Calculated properties

With ωB97M-V/C-PCM//B3LYP-D4, we obtain for the aqueous MoO₂(OH)-OMoO₂OH + HF + H₃O⁺ reaction (Mo–O cleavage, MoO₃ cluster model) (pathway with the new ligand coordinating to the metal first, 3 additional explicit waters, preformed etchant complex at 1 mol/L) (remark: this method missed its lab check; no saddle was found, so a constrained structure stands in for it; includes the metal's uptake of water; the metal may hold too few waters; forms with a further bridge, which can be much lower, were left out) a ΔG(TS3, Mo–O cleavage) vs. separated reactants at 25 °C of -5.1 kJ mol⁻¹. Calculations on the aqueous cleavage of the Si-O bond of Si(OH)3-OSi(OH)2F (a cluster model of SiO2) by acid hydrolysis with H3O⁺ (3 further explicit waters, etchant at 1 mol/L, associative path) with PBE0-D3(BJ)/SMD//B3LYP-D4 (remark: this method missed its lab check; a structure keeps a stray imaginary mode; probably too high, as the hydronium must stay beside the bond) yield a Gibbs free energy of TS3 (Si-O bond cleavage and H transfer) relative to the separated reactants at 25 °C of 89.7 kJ mol⁻¹. With LC-ωPBE-D3(BJ)/SMD//B3LYP-D4, we obtain for H₃PO₄-assisted hydrolysis of the Si–N bond in the SiBN cluster model Si(NH₂)₃-NHBH₂ in aqueous solution (with 3 extra explicit water molecules and 1 M etchant, via an associative route) (remark: this method missed its lab check; in ωB97M-V/SMD it lies below a neighboring minimum, so is no barrier from that side) a ΔG(TS3, H transfer) vs. separated reactants at 25 °C of -66.1 kJ mol⁻¹. Calculations on the aqueous cleavage of the Si-N bond of Si(NHSiH3)(NH2)2-NH2 (a cluster model of silicon nitride) by HF with HCl (3 further explicit waters, etchant at 1 mol/L, its parts already together, associative path) with PBE0-D3(BJ)/SMD//B3LYP-D4 (remark: this method missed its lab check) yield a ΔG(separated reactants → TS3) at 25 °C with 2 H transfers in TS3 of -83.8 kJ mol⁻¹, a relative Gibbs energy of intermediate 5 (adduct, 25 °C, separated reactants = 0) of -90.2 kJ mol⁻¹, a Gibbs energy of the Si–F bond-forming transition state TS4 referenced to infinitely separated reactants at 25 °C of -67.5 kJ mol⁻¹, a ΔG(INT6) vs. separated reactants (adduct, 25 °C) of -147.4 kJ mol⁻¹, a free energy of TS5 (Si-N bond breaking) at 25 °C with respect to the separated reactants of -114.4 kJ mol⁻¹ and a Gibbs energy ΔG of the post-reactive complex relative to the reactants at infinite separation (25 °C) of -147.6 kJ mol⁻¹. Calculations on the reaction of H₃O⁺(aq) with the GeO model cluster Ge(OH)-OGeOH that hydrolyzes the Ge–O bond (with 3 extra explicit water molecules and 1 M etchant, via an associative route) with r2SCAN-D4/SMD//B3LYP-D4 (remark: this method missed its lab check; in ωB97M-V/SMD it lies below a neighboring minimum, so is no barrier from that side) yield a ΔG(TS3, Ge–O formation) vs. separated reactants at 25 °C of 18.2 kJ mol⁻¹ and a Gibbs free energy change at 25 °C on going from the separated reactants to transition state 4 (breaking of the Ge-O bond) of 11.6 kJ mol⁻¹. With ωB97M-V/C-PCM//B3LYP-D4, we obtain for aqueous-phase silicon–nitrogen bond hydrolysis assisted by H₃PO₄ in silicon nitride modeled as the Si(NH₂)₃-NHSiH₃ cluster (with 3 extra explicit water molecules and 1 M etchant, via an associative route) (remark: this method missed its lab check; in ωB97M-V/SMD it lies below a neighboring minimum, so is no barrier from that side) a ΔG(TS3, H transfer) vs. separated reactants at 25 °C of -29.8 kJ mol⁻¹. With LC-ωPBE-D3(BJ)/SMD//B3LYP-D4, we obtain for Ga–As bond cleavage in Ga(OH)₂(H₂O)-AsH₂ (a cluster model of GaAs) by HF in aqueous solution (microsolvated by 6 extra waters, 1 mol/L etchant, metal binds the entering ligand first) (remark: this method missed its lab check; in ωB97M-V/SMD it lies below a neighboring minimum, so is no barrier from that side; includes the metal's uptake of water; the metal may hold too few waters) a ΔG(TS3, Ga–As cleavage) vs. separated reactants at 25 °C of 0.2 kJ mol⁻¹. With ωB97M-V/C-PCM//B3LYP-D4, we obtain for the Si-N bond-breaking step in wet etching of SiCN (modeled by the SiF₃-N(CH₃)SiH₃ cluster) by liquid water (+3 explicit H2O, pure H2O, associative) (remark: this method missed its lab check; no saddle was found, so a constrained structure stands in for it) a ΔG(TS3, Si–N cleavage) vs. separated reactants at 25 °C of -11.8 kJ mol⁻¹.